When ordered AgTa0.5Nb0.5O3 [R3, No. 146] is calculated with r2SCAN+rVV10 with the gap of HSE06, with independent particles, the extinction coefficient κ of the film at a wavelength of 193 nm is 1.29 and the refractive index n of the film at 193 nm is 2.41.